First-principles data

When K2SnSe3 in P21/c is calculated with HSE06 hybrid DFT, the formation energy is -1.00 eV per atom. When orthorhombic FeB (iron monoboride) in Cmcm, orthorhombic is calculated with r2SCAN meta-GGA, the formation energy is -0.27 eV per atom. In experiments on FeB (orthorhombic, Pnma), the formation enthalpy is -71.1 kJ/mol (298.15 K).